Calculated properties

Within PBEsol on HSE06 geometries, a Be dopant on an Al site in α-alumina [R-3c] (charge +2, spin 3/2, about C3 symmetry, nucleus: Al with 6 O at 1.83 to 2.00 Å, 1.9 Å from the atom with the most spin, mean of 3 alike) is found to have a ²⁷Al CQ of -2.12 MHz and a ∫(ρ↑ − ρ↓) dV over the atom's Voronoi cell of -0.004 electrons.
A Cr dopant on an Al site in wurtzite aluminum nitride (charge +2, spin 1/2, about Cs symmetry, nucleus: Al with 4 N at 1.86 to 1.99 Å, 3.11 Å from the atom with the most spin, mean of 4 alike) was studied in r2SCAN on HSE06 geometries, where its ²⁷Al CQ equals 9.22 MHz and its ∫(ρ↑ − ρ↓) dV over the atom's Voronoi cell equals 0.005 electrons.